DFT results

When an O atom (bonded to 3 Ga; 3.03 Å from the defect) at an O vacancy holding one H (charge -1; as H on metal; the missing O was bonded to 2 In and 2 Zn; nearest metals Zn at 1.7 Å, Zn at 1.9 Å, In at 2.4 Å, Zn at 2.5 Å and Ga at 3.2 Å) in non-crystalline In–Ga–Zn oxide with [In]:[Ga]:[Zn] = 3:1:1 is calculated with r²SCAN (remark: not checked against measurements; a learned potential made the glass; it may ionize in a larger cell; metals trap two of the electrons, and in HSE06 such forms are almost never as stable as charge +1; includes a lasting rearrangement of the glass; without the cell's charged background, about 0.2 eV higher per unit of positive charge; with the core hole its sign may differ), the O 1s BE shift (initial state only) vs. mean O BE of the defect-free film is 0.76 eV and the defect-induced initial-state shift in the O 1s binding energy of the same atom is 0.03 eV.
When an O atom (bonded to 4 In; 3.45 Å from the defect) at interstitial H (charge +1; as a hydroxyl; nearest metals In at 2.6 Å, In at 2.6 Å, In at 2.6 Å, In at 2.7 Å and In at 2.8 Å) in In₂O₃ in the amorphous state is calculated with r²SCAN (remark: not checked against measurements; a learned potential made the glass; without the cell's charged background, about 0.2 eV higher per unit of positive charge; with the core hole its sign may differ), the O 1s BE shift (initial state only) vs. mean O BE of the defect-free film is -0.13 eV and the defect-induced initial-state shift in the O 1s binding energy of the same atom is -0.05 eV.